r2SCAN ΔSCF predicts that an O atom (neighbours Ga at 1.81 Å (which has 4 O), In at 2.09 Å (5 O), Zn at 2.18 Å (5 O), In at 2.41 Å (5 O)) in amorphous InGaZnO4 of low density (4.75 g/cm³) (defect-free, quenched sample 8) (remark: not checked against measurements; a learned potential made the glass) has an O 1s binding energy relative to the average for oxygen in the defect-free film of -0.06 eV.
r2SCAN+rVV10 predicts that InMe3 adsorbed on α-cristobalite SiO2(101) with 4.9 Si-CH3 per nm² (coverage 0.61 per nm², intact) has a shortest nonbonded In···H distance between adsorbate In and surface H of 3.07 Å.
RPBE on r2SCAN+rVV10 geometries gives isolated Mn atom on substrate-free 1H-MoTe2 single layer with a through-thickness Te divacancy, one Te atom missing from each face at the same lateral site (remark: the same calculation in r2SCAN+rVV10 missed its lab check) an E_sheet + E_free atom − E_sheet+atom at the most stable site of 2.38 eV, an energy of the transition state for crossing the sheet, with the free atom as zero of -1.40 eV, an energy at the most stable site relative to an adatom on the pristine sheet of -2.20 eV and a transition-state energy for passing through the sheet, relative to an adatom on the pristine sheet of -1.23 eV.
RPBE-D3//r2SCAN+rVV10 gives NMe3 adsorbed on β-Si3N4(0001) with 6.0 F and 6.0 NH per nm² (coverage 0.67 per nm², intact) (remark: not checked against measurements) an electronic adsorption energy ΔE_ads, exothermic negative of -0.50 eV.
transition-state theory on optB88-vdW//r2SCAN+rVV10 gives the reaction [C2H3O2]* + HfCp2Cl2 → Cl* + [C2H3O2]Hf(C5H5)2Cl* (HfCp2Cl2 = dichlorobis(cyclopentadienyl)hafnium) at a full inhibitor layer of acetic acid (bound by AcOH + OH* → C2H3O2* + H2O; 6.7 per nm²) on amorphous HfO2 with 6.7 OH per nm² (1.19 nm² cell, gas at 10 Pa) (remark: not checked against measurements; a higher saddle may lie on the way; an unconfirmed saddle; in the adsorbed product the ligand only bridges to the surface; one patch of a glass that a learned potential made; the product can fall back, so it assumes a further step that takes 1 s; with estimated vibrations) a log10 of the site-normalised net rate (s⁻¹) at 150 °C, parallel reactions not considered of -16.3, a log10 of the site-normalised net rate (s⁻¹) at 250 °C, parallel reactions not considered of -16.0 and a log10 of the site-normalised net rate (s⁻¹) at 350 °C, parallel reactions not considered of -15.9.
binary-encounter-Bethe (BEB) theory on Hartree-Fock orbitals with an ωB97M-V threshold predicts that gaseous BClBr (name: bromochloroboron) (remark: not checked against measurements) has a 10 eV total electron ionisation (EI) cross-section of 0.174 Å², a 12 eV total electron ionisation (EI) cross-section of 0.406 Å², a 15 eV total electron ionisation (EI) cross-section of 1.43 Å², a 20 eV total electron ionisation (EI) cross-section of 3.61 Å², a 30 eV total electron ionisation (EI) cross-section of 6.40 Å² and a 50 eV total electron ionisation (EI) cross-section of 8.45 Å².
r2SCAN+rVV10//rev-vdW-DF2 predicts that cyclo[C(CH2CH3)CH2CH2CH2CH2CH2]* + * → cyclo[C(CH2CH3)CH2CH2CH2CH2CH]* + H* over Ru(10-11) (remark: the same calculation in rev-vdW-DF2 missed its lab check) has an energy barrier for the surface reaction from the adsorbed initial state of 0.14 eV.
r2SCAN+rVV10//rev-vdW-DF2 gives the elementary step *BI → *B + *I on Mo(110) (remark: not checked against measurements) a reaction energy at infinite separation of the adsorbed species of -1.10 eV.
r2SCAN meta-GGA gives C on Si's site next to a vacancy of Si in diamond cubic Si (Fd-3m) (in the lowest form on its migration path) (remark: a rival form or path lies close; this method missed its lab check) a defect relaxation volume in charge state -1 at EF = E_VBM of -31.4 Å³ and a V_rel (q = -1, EF = CBM) of -28.5 Å³.
r2SCAN ΔSCF on r2SCAN+rVV10 geometries predicts that a Cl atom (bonded to Hf; Cl-Hf 2.36 Å) of intact adsorbed HfCl4 on bare amorphous Al2O3 (coverage 0.90 per nm²) (remark: not checked against measurements; one small patch, and a learned potential made the glass; at best metastable, as a reacted form is lower) has an EB(Cl 2p3/2) − EB(Cl 2p3/2, Cl bonded to Hf in HfCl4 gas) of -1.44 eV, a Cl 2p3/2 CLS in the initial-state approximation, relative to Cl bonded to Hf in isolated HfCl4 molecules of -0.52 eV and a final-state term of ΔBE(Cl 2p3/2) vs. gas-phase HfCl4 (reference Cl bonded to Hf) of -0.92 eV.
PBE0-D3(BJ)/SMD//B3LYP-D4 with 12 explicit outer waters predicts that the aqueous equilibrium [Ni(H2O)6]²⁺ + C2H4N4 ⇌ [Ni(C2H4N4)(H2O)5]²⁺ + H2O (ligand, in any protonation state: 3-amino-1,2,4-triazole) (remark: the same calculation in ωB97M-V/SMD missed its lab check; the method's mean absolute error on like measurements is 2.2 log units) has a log10 of the association constant at 25 °C of 5.2.
r2SCAN + Boltzmann transport with a constant mean free path predicts that YZn12 (I4/mmm) (r2SCAN structure) (remark: this method missed its lab check; the mean Hall coefficient's sign depends on the scattering that is assumed; the bands' parts of the mean Hall coefficient nearly cancel, so unequal scattering could change even its sign) has an ordinary Hall coefficient R0 at 295 K in a weak field parallel to a (negative for electron-like carriers) of -0.480 ×10⁻¹⁰ m³/C, a low-field ordinary RH (295 K, H ∥ c) of 4.48 ×10⁻¹⁰ m³/C and a directional mean of the ordinary Hall coefficient for ωcτ ≪ 1 at 295 K (RH < 0 for electrons) of 1.17 ×10⁻¹⁰ m³/C.